Simulation summary

When Hg2TcBr8 (C2/m) is calculated with r2SCAN+rVV10, the heat of formation is -0.53 eV/atom.
We ran r2SCAN meta-GGA on cubic terbium hydride TbH₃ (Fm3̄m) and found that its heat of formation is -0.65 eV/atom.
When orthorhombic rubidium strontium cobalt oxide RbSr₂CoO₄ (Cmcm) is calculated with r2SCAN+U, the heat of formation is -2.21 eV/atom.
When hexagonal Sc-Ir-In compound Sc₃Ir₂In₃ (P6̄2m) is calculated with r2SCAN meta-GGA, the heat of formation is -0.75 eV/atom.
We ran r2SCAN+rVV10 on monoclinic La₄SeBr₅ (C2/m) and found that its heat of formation is -2.00 eV/atom.
When orthorhombic Hf-Nb-Mo compound HfNbMo₁₄ (Cmmm) is calculated with r2SCAN meta-GGA, the heat of formation is -0.04 eV/atom.
We ran r2SCAN+rVV10 on monoclinic C₉H₆O₃OsTe (P2₁/c) and found that its heat of formation is -0.23 eV/atom.
We ran r2SCAN meta-GGA on Pb6Sb2O13 (Imm2) and found that its heat of formation is -1.35 eV/atom.
We ran r2SCAN meta-GGA on triclinic Ni-Pt-Cu compound Ni₇Pt₂Cu (P1̄) and found that its heat of formation is -0.04 eV/atom.
We ran r2SCAN meta-GGA on tetragonal Ca-Pt-In compound CaPt₄In₆ (I4̄2m) and found that its heat of formation is -0.68 eV/atom.
When Rb2PrDyTe4 (P2/m) is calculated with r2SCAN+rVV10, the heat of formation is -1.66 eV/atom.
When Li2CeLuF8 (I-4) is calculated with r2SCAN+U, the heat of formation is -4.01 eV/atom.
We ran r2SCAN meta-GGA on BaPtZn2 (R-3m) and found that its heat of formation is -0.59 eV/atom.
We ran r2SCAN+U on monoclinic cesium iron oxide Cs₃FeO₃ (P2₁/c) and found that its heat of formation is -1.58 eV/atom.
When orthorhombic ordered RaSe₀.₈S₀.₂ (Immm) is calculated with r2SCAN+rVV10, the heat of formation is -2.25 eV/atom.
When tetragonal cesium protactinium vanadium oxide CsPaV₂O₇ (P4/mmm) is calculated with r2SCAN meta-GGA, the heat of formation is -2.92 eV/atom.
We ran r2SCAN meta-GGA on monoclinic La-Ir-Cu compound La₈IrCu₂ (C2/m) and found that its heat of formation is -0.22 eV/atom.
When orthorhombic scandium copper germanide Sc₆Cu₅Ge (Immm) is calculated with r2SCAN meta-GGA, the heat of formation is -0.37 eV/atom.
We ran r2SCAN+U on orthorhombic barium plutonium americium oxide Ba₂PuAmO₆ (Immm) and found that its heat of formation is -3.23 eV/atom.
We ran r2SCAN meta-GGA on monoclinic niobium vanadium antimonide NbVSb₄ (Cm) and found that its heat of formation is -0.20 eV/atom.
We ran r2SCAN meta-GGA on rhombohedral Sc-Ru-Zn-Ga compound Sc₄RuZnGa₂ (R3̄m) and found that its heat of formation is -0.63 eV/atom.
We ran r2SCAN+rVV10 on trigonal sodium cerium arsenide Na₂CeAs₂ (P3̄m1) and found that its heat of formation is -0.96 eV/atom.
When Li4Sm3YSe8 (R-3m) is calculated with r2SCAN meta-GGA, the heat of formation is -1.95 eV/atom.
When hexagonal HfTiCSe (P6̄m2) is calculated with r2SCAN meta-GGA, the heat of formation is -1.25 eV/atom.
We ran r2SCAN meta-GGA on triclinic BaGeO₃ (P1̄) and found that its heat of formation is -2.45 eV/atom.
We ran r2SCAN+U on orthorhombic rubidium protactinium vanadium oxide RbPaVO₄ (Imma) and found that its heat of formation is -2.85 eV/atom.
We ran r2SCAN+rVV10 on C8H8N2S (P-1) and found that its heat of formation is 0.01 eV/atom.
When orthorhombic V₁₂Ge₃As (Pmmm) is calculated with r2SCAN meta-GGA, the heat of formation is -0.42 eV/atom.
We ran r2SCAN+U on BaCoRhO6 (P1) and found that its heat of formation is -1.34 eV/atom.
We ran r2SCAN meta-GGA on SrLu2O4 (Pnma) and found that its heat of formation is -3.63 eV/atom.
When hexagonal FePO₄ (P6₃mc) is calculated with r2SCAN+U, the heat of formation is -2.14 eV/atom. When FePO4 (phase not stated) is measured, the formation enthalpy is -299.6 kcal/mol (298 K).
When triclinic lithium cobalt fluoride LiCoF₆ (P1̄) is calculated with r2SCAN+U, the heat of formation is -1.89 eV/atom.